First-principles data

1. NTiZr₂ [Immm, orthorhombic], (100) face, film thickness 6.6 Å: GGA-PBEsol DOS within ~0.2 eV of EF 1.199 states/eV per atom
2. InPd₃Sn₂ [Cmcm, orthorhombic], (110) face, film thickness 12.2 Å: GGA-PBEsol work function 4.39 eV
3. wurtzite-stannite Cu₂HgSe₄Si, Te_Hg center, 1 of 4 replaced: HSE substitutional energy 2.36 eV
4. S₄VW [P3̄m1, trigonal], Sc_V center, 1 of 6 replaced: rVV10 substitutional energy -0.52 eV
5. Ni2GaGeO6 [R3], neutral O vacancy (site 1 of 2), 40-atom cell: GGA-PBEsol DOS within ~0.4 eV of EF 0.244 states/eV per atom, DOS spin polarization near EF 46.00 %, net μ_spin per cell 11.45 Bohr magnetons, largest local magnetic moment (spin contribution) 1.389 Bohr magnetons
6. Al₆Cu₅Rh [Cmmm, orthorhombic], (010) face, film thickness 12.6 Å: HISS DOS within ~0.2 eV of EF 0.184 states/eV per atom
7. MnS₆Ta₂ [C2/m, monoclinic], sheet, N = 2 layers: LDA net spin moment 0.13 Bohr magnetons per atom
8. C₃Ta₅Ti [R3, rhombohedral], Oᵢ⁰ center, 36 atoms/cell: HSE DOS within ~0.4 eV of EF 0.259 states/eV per atom
9. CoMnO₄ [Imma, orthorhombic], (110) face, film thickness 6.0 Å: GGA-PBEsol (remark: doubtful) net spin moment 0.11 Bohr magnetons per atom
10. As₂V₃ [P4/m, tetragonal]: r2SCAN+rVV10 (remark: doubtful) DOS within ~0.4 eV of EF 0.592 states/eV per atom, DOS spin polarization near EF 7.65 %, largest local magnetic moment (spin contribution) 1.899 Bohr magnetons
11. AgAuMgTi [F4̄3m, cubic], (110) face, film thickness 4.6 Å: EAM (force field) surface energy 0.82 J/m^2
12. Al₂Ni₂Ru₃Ti₃ [Amm2, orthorhombic], (010) face, film thickness 6.2 Å: WC calculated energy band gap 0.00 eV
13. SiTaTi, (100) film, roughly 11 angstroms thick, using the ordered phase's crystallographic axes, outermost titanium atoms replaced by zirconium: HSE work function 3.92 eV
14. Cu2SiTe3 [Cm], neutral Cu-on-Si antisite, 30-atom cell: GGA-PBEsol DOS within ~0.4 eV of EF 0.330 states/eV per atom
15. Y2Te3 [Fddd], (001) surface, 6.4 Å film: PET-OMAD-S (machine-learned potential) surface energy 0.46 J/m^2
16. Na2TlPS4 [I-42m]: SOGGA (remark: doubtful) harmonic average of the effective mass of holes over crystal directions 0.761 mₑ